{"formula": "FeNi15Al4", "sg": "P4/mmm", "xc": "r2SCAN + SOC", "m_orb(Fe) for M ∥ c [μ_B]": 0.050, "local orbital moment on Fe for spin quantisation along the a axis [μ_B]": 0.048}
{"formula": "Ba5V3O12F", "sg": "P6_3/m, No. 176", "case": "point defect Pm(Ba), Wyckoff position 4f (1/3, 2/3, 0.0), most favorable growth conditions for the defect", "xc": "r2SCAN with HSE06 band edges", "remark": "further charges may be stable", "defect formation energy E^f for a mid-gap Fermi level [eV]": -0.67}
{"formula": "Fe5Co2", "sg": "C2/m, No. 12", "xc": "r2SCAN + SOC", "mL(Co) with the spin axis along [0.80 0 1] [μ_B]": 0.072}
{"formula": "Hf2Au", "sg": "I4/mmm, No. 139", "xc": "DFT (r2SCAN)", "magnitude of e²qQ/h at the Au site [MHz]": 320, "frequency of the uppermost Au NQR line [MHz]": 160}
{"formula": "VAlB4", "sg": "P6/mmm", "xc": "r2SCAN + SOC", "MAE density [MJ/m³]": 0.0037, "MAE [meV per magnetic atom]": 0.0011}
{"formula": "LaAuTe2", "sg": "P-42_1m, No. 113", "xc": "r2SCAN+rVV10", "magnitude of e²qQ/h at the Au site [MHz]": 103, "frequency of the uppermost Au NQR line [MHz]": 51.3}
{"formula": "SrB2O4", "sg": "Pbcn, No. 60", "case": "for T = 300 K", "xc": "DFT (r2SCAN)", "median lifetime of heat-carrying phonons along the direction of highest thermal conductivity [ps]": 1.2}
{"formula": "RbOsH2Cl8", "sg": "P-1", "xc": "r2SCAN+rVV10", "main component Vzz of the EFG tensor at Os [×10²¹ V/m²]": 6.24, "electric field gradient asymmetry η at the osmium nucleus": 0.97}
{"formula": "TaNbMoFe", "sg": "F-43m, No. 216", "xc": "DFT (r2SCAN)", "mean spins by Hirshfeld partitioning (Fe) [μB]": 1.54}
{"formula": "Sr2PtCu", "sg": "Amm2", "xc": "DFT (r2SCAN)", "main component Vzz of the EFG tensor at Pt [×10²¹ V/m²]": 14.7, "electric field gradient asymmetry η at the platinum nucleus": 0.51}
{"formula": "W3Sr/a-SiO2 stack", "xc": "DFT (r2SCAN)", "remark": "a learned potential made the glass", "unrelaxed interfacial separation energy per unit area [J m-2]": 1.943}
{"formula": "Sc2CoPt", "sg": "P4/mmm, No. 123", "xc": "r2SCAN + SOC", "local orbital moment on Sc for spin quantisation along the a axis [μ_B]": -0.009}
{"formula": "RhNbO4", "sg": "I41md", "xc": "DFT (r2SCAN)", "polaron-renormalized electron effective mass [m₀]": 5.1}
{"formula": "Bi3InS6", "sg": "R3m, No. 160", "case": "electrons as charge carriers", "xc": "HSE06 + SOC", "peak τ-scaled power factor σS²/τ at 300 K [×10¹⁰ W/(m K² s)]": 2.8, "peak τ-scaled power factor σS²/τ at 600 K [×10¹⁰ W/(m K² s)]": 5.5, "peak τ-scaled power factor σS²/τ at 900 K [×10¹⁰ W/(m K² s)]": 8.5}
{"formula": "Sc5TiCo6", "sg": "Cmmm, No. 65", "xc": "r2SCAN + SOC", "MAE density [MJ/m³]": 0.0051, "MAE [meV per magnetic atom]": 0.0008}
{"formula": "Cu3N", "sg": "Pm-3m, No. 221", "case": "geometry optimized with r2SCAN", "measured": "Cu3N (Pm-3m): smallest direct gap 1.9 eV (direct Tauc gap, N-rich film sputtered in N2+Ar at 5.0 Pa, surface oxidised, transmission)", "xc": "G0W0@r2SCAN", "calculated direct gap Eg^dir [eV]": 1.41}
{"formula": "Pmn21 AgCu2PS4(010) on Pnma BaH2(100)", "xc": "r2SCAN+rVV10 with HSE06 band edges", "remark": "this method missed its lab check", "conduction band discontinuity ΔEc (positive if higher in AgCu2PS4) [eV]": -0.57}
{"formula": "CuCr3O8", "sg": "C2/m, No. 12", "xc": "r2SCAN+U shifted to the HSE06 gap", "calculated energy difference ΔE (absorption onset minus band gap) [eV]": 0.30, "direct-transition absorption onset at α = 10 × 10⁴ cm⁻¹ [eV]": 1.17, "589 nm absorption coefficient due to k-conserving transitions [per μm]": 15, "ideal solar conversion efficiency of a 0.5 micron thick PV cell without phonon-assisted absorption [%]": 18.8}
{"formula": "Ti6AuSn", "sg": "Pm-3", "case": "197Au Mössbauer spectrum", "xc": "DFT (r2SCAN)", "nuclear quadrupole splitting of Au [mm/s]": 0.01, "main component Vzz of the EFG tensor at Au [×10²¹ V/m²]": 0.119, "electric field gradient asymmetry η at the gold nucleus": 0.22}
{"formula": "Mo3IrB3", "sg": "Cmcm, No. 63", "case": "Ir-193 Moessbauer spectrometry", "xc": "DFT (r2SCAN)", "nuclear quadrupole splitting of Ir [mm/s]": -0.75, "main component Vzz of the EFG tensor at Ir [×10²¹ V/m²]": -4.65, "electric field gradient asymmetry η at the iridium nucleus": 0.55}
{"formula": "C2H6N4O4PRb", "sg": "Fdd2", "xc": "r2SCAN+rVV10", "r.m.s. amplitude of vibration of nitrogen parallel to the a axis at 298 K [Å]": 0.137, "RMS atomic displacement (N, b axis, 298 K) [Å]": 0.110, "root mean square atomic displacement (N, ∥ c, 298 K) [Å]": 0.156, "r.m.s. amplitude of vibration of hydrogen parallel to the a axis at 298 K [Å]": 0.179, "RMS atomic displacement (H, b axis, 298 K) [Å]": 0.152, "root mean square atomic displacement (H, ∥ c, 298 K) [Å]": 0.199}
{"formula": "Dy2OS2", "sg": "Pnma, No. 62", "case": "point defect O(S), Wyckoff position 4c at (0.4, 0.25, 0.01), growth conditions giving the defect its lowest formation energy", "xc": "r2SCAN with HSE06 band edges", "defect formation energy E^f for a mid-gap Fermi level [eV]": 1.24}
{"formula": "ZnC2O4", "sg": "P21/c", "case": "S on O's site, site 4e at 0.2 0.2 0.82, in the growth that favours it most", "xc": "r2SCAN with HSE06 band edges", "remark": "further charges may be stable", "formation energy at the VBM for charge state +1 [eV]": 0.30}
{"formula": "Al(SeO4)F", "sg": "C2/c", "xc": "DFT (r2SCAN)", "r.m.s. amplitude of vibration of oxygen parallel to the a axis at 298 K [Å]": 0.087, "RMS atomic displacement (O, b axis, 298 K) [Å]": 0.096, "root mean square atomic displacement (O, ∥ c, 298 K) [Å]": 0.099, "r.m.s. amplitude of vibration of fluorine parallel to the a axis at 298 K [Å]": 0.098, "RMS atomic displacement (F, b axis, 298 K) [Å]": 0.089, "root mean square atomic displacement (F, ∥ c, 298 K) [Å]": 0.066}
{"formula": "Ti6MoRu", "sg": "I4/mmm, No. 139", "xc": "DFT (r2SCAN)", "remark": "The state that began with all its spins parallel has lost its moments, and lies 39 meV per spin above this order in r2SCAN, which is far less than parallel spins do in the model. So its spins don't follow the model, and none of these values can be relied on", "highest magnon speed [km s⁻¹]": 56}
{"formula": "Ca6Co(CN2)2N3", "sg": "P2_12_12, No. 18", "case": "for T = 600 K", "xc": "DFT (r2SCAN)", "κL ∥ a (within one 100 nm grain) [W/(m K)]": 2.0, "b-axis κph within one 100 nm crystallite [W/(m K)]": 1.2, "κL ∥ c (within one 100 nm grain) [W/(m K)]": 2.7}
{"formula": "Sr2Rh3AuSn4", "sg": "P-4m2, No. 115", "xc": "DFT (r2SCAN)", "magnitude of e²qQ/h at the Au site [MHz]": 173, "frequency of the uppermost Au NQR line [MHz]": 86.5}
{"formula": "Na6IrO6", "sg": "R-3", "case": "193Ir Mössbauer spectrum", "xc": "DFT (r2SCAN)", "nuclear quadrupole splitting of Ir [mm/s]": 0.00, "main component Vzz of the EFG tensor at Ir [×10²¹ V/m²]": 0.026, "electric field gradient asymmetry η at the iridium nucleus": 0.00}
{"formula": "FeRh2Zn", "sg": "P4/mmm, No. 123", "xc": "r2SCAN + SOC", "m_orb(Fe) for M ∥ c [μ_B]": 0.053, "local orbital moment on Fe for spin quantisation along the a axis [μ_B]": 0.057}
{"formula": "RbAuH", "sg": "Cmmm, No. 65", "xc": "r2SCAN+rVV10", "main component Vzz of the EFG tensor at Au [×10²¹ V/m²]": -92.2, "electric field gradient asymmetry η at the gold nucleus": 0.11}
{"formula": "Tl2CaPaSe4", "sg": "P2/m, No. 10", "xc": "r2SCAN+rVV10", "largest local spin moment inside an integration sphere [μ_B]": 0.98}
{"formula": "LiSr2OsO6", "sg": "Fm-3m, No. 225", "xc": "hybrid DFT (HSE06)", "calculated electronic band gap [eV]": 0.9}